MoVTaC2 in R3m, no. 160, neutral Mo antisite on the vanadium site (Mo_V), 35-atom cell, chemical potentials of the pure elements | PBEsol | defect formation enthalpy ΔH_f 1.18 eV
Pt4SSe5Te2 in P1, no. 1, neutral Pt antisite on the Te site (Pt_Te) (site 1 of 2), 24-atom cell, chemical potentials of the pure elements | rVV10 | defect formation enthalpy ΔH_f 1.13 eV
InNb15 in Pm-3m, no. 221, neutral Nb monovacancy (V_Nb) (site 4 of 4), 32-atom supercell, In-rich conditions | r²SCAN | defect formation enthalpy ΔH_f 2.75 eV
HfZr4TiN6 in P3m1, neutral Zr vacancy (site 2 of 4), 36-atom cell, from the pure elements | PET-MAD-S 1.6 (machine-learned potential) | defect formation enthalpy ΔH_f 2.69 eV
NbW3S4Se4 in P-6m2, neutral S vacancy (next to 3 W), 36-atom cell, from the pure elements | LDA (remark: doubtful: it includes the strain energy of another functional's geometry) | defect formation enthalpy ΔH_f 4.23 eV
InNi5V in P4/mmm, no. 123, neutral vanadium antisite on the Ni site (10-fold site), 28-atom cell, chemical potentials of the pure elements | r²SCAN | defect formation enthalpy ΔH_f 0.89 eV
NbTaTiC3 in P3m1, no. 156, neutral C monovacancy (V_C) (site 3 of 6), 48-atom cell, chemical potentials of the pure elements | PBEsol | defect formation enthalpy ΔH_f 0.75 eV
Ta2WMoSe8 in P1, neutral Ta vacancy (site 1 of 2), 24-atom cell, from the pure elements | LDA (remark: doubtful: it includes the strain energy of another functional's geometry) | defect formation enthalpy ΔH_f 4.84 eV
RuCuAl6 in P2/m, neutral Cu-on-Ru antisite, 32-atom cell, from the pure elements | r²SCAN | defect formation enthalpy ΔH_f 0.89 eV
Y2SiS in I41/amd, no. 141, neutral interstitial S (S_i), 32-atom cell, chemical potentials of the pure elements | PET-OMAD-S (machine-learned potential) | defect formation enthalpy ΔH_f 0.22 eV
MgLaSn in P63/mmc, neutral Mg vacancy, 36-atom cell, from the pure elements | PBEsol | defect formation enthalpy ΔH_f 0.60 eV
Ir6HfSi4 in P-6m2, no. 187, neutral Ir monovacancy (V_Ir) (12-fold site), 33-atom cell, chemical potentials of the pure elements | PBEsol | defect formation enthalpy ΔH_f 1.64 eV
RuV15 in Pm-3m, no. 221, neutral vanadium monovacancy (v_V) (site 3 of 4), 32-atom supercell, Ru-rich conditions | r2SCAN+SOC | defect formation enthalpy ΔH_f 2.82 eV
HNiOF in R3m, no. 160, neutral O monovacancy (V_O), 28-atom cell, chemical potentials of the pure elements | PBEsol | defect formation enthalpy ΔH_f 3.82 eV
AgGaBr2I2 in P1, neutral Ag vacancy, 30-atom cell, from the pure elements | r²SCAN | defect formation enthalpy ΔH_f 1.46 eV
Cu4PtMg in F-43m, no. 216, neutral Pt monovacancy (V_Pt), 24-atom cell, chemical potentials of the pure elements | PET-OMat-S (machine-learned potential) | defect formation enthalpy ΔH_f 2.07 eV